Calculated properties

Compound  System  Method  Largest C-N bond length inside the adsorbate [angstrom]
Al(iPr-amd)(C2H5) fragment adsorbed on Al-terminated NiAl(100)  iPr-amd: N,N'-diisopropylacetamidinate  rev-vdW-DF2  1.57